DFT results

rutile TiO2, clean (110) surface, ordered monolayer of the carboxylic acid C13H10O2 (R-COOH → RCOO* + H*, R = biphenyl-4-yl, H* on a surface anion) / BEEF-vdW on rev-vdW-DF2 geometries (remark: this kind of calculation missed its lab check; sensitive to the slab's thickness; at one density or more, not every molecule is bonded to the surface; at one density or more, protons moved, so the layer isn't quite the equation's product) / most stable coverage by energy per molecule (among 2.61, 3.49 and 5.23): 2.61 molecules/nm²